First-principles data

[GGA-PBEsol] Sc3Ru3BP2 in P-62m, copper dopant on a ruthenium site (Cu(Ru)), doped with 11.1% copper: mean density of states in a window of roughly ±0.4 eV centred on EF = 0.360 states/eV per atom